Computed values

compound; system; method; remark; result
gas-phase reaction Ir(dmap)3 → Ir(dmap)2 + dmap; dmap: 1-dimethylamino-2-propoxo; a collision-limit estimate on ωB97M-V//PBE0-D3(BJ); "not checked against measurements; the functionals disagree widely"; "log10 of the upper-bound first-order rate constant (s⁻¹) in the high-pressure limit at 200 °C -2.6; log10 of the upper-bound first-order rate constant (s⁻¹) in the high-pressure limit at 300 °C 1.9; log10 of the upper-bound first-order rate constant (s⁻¹) in the high-pressure limit at 400 °C 5.0"
an isolated pair of neutral Rb and Y atoms; lowest electronic state found, relative to the separate atoms; scalar-relativistic PBE0; not checked against measurements; "interatomic potential energy U(r) at r = 1.3 Å 66.96 eV; interatomic potential energy U(r) at r = 1.4 Å 46.99 eV; interatomic potential energy U(r) at r = 1.5 Å 33.36 eV; interatomic potential energy U(r) at r = 1.6 Å 23.73 eV; interatomic potential energy U(r) at r = 1.8 Å 12.09 eV; interatomic potential energy U(r) at r = 2 Å 6.123 eV"